Calculated properties

1. antimonselite (antimony triselenide), C_{Se}, 4c Wyckoff site, 3 Sb neighbors, mean distance 2.87 Å: r2SCAN+rVV10 distance from the C atom to its nearest neighbour, Se (charge +4) 1.83 Å, displacement of the C atom from the lattice site (charge +4) 3.24 Å, distance from the C atom to its nearest neighbour, Se (charge +2) 1.82 Å, displacement of the C atom from the lattice site (charge +2) 0.45 Å, distance from the C atom to its nearest neighbour, Sb (charge -2) 2.11 Å, displacement of the C atom from the lattice site (charge -2) 0.71 Å